Calculated properties

Calculations on the third activated complex of the reaction in which HCl splits the aluminum–antimony bond of Al(OH)₂(H₂O)-SbH₂ (a cluster mimicking AlSb) in aqueous solution (3 further explicit waters, etchant at 1 mol/L, its parts already together, a path on which the metal first binds the new group; at this point: H transfer) with ωB97M-V/SMD//B3LYP-D4 yield an IAO net charge q(Al) of the central atom of 1.43 e and an IAO charge q(Sb) of the leaving atom of -0.25 e.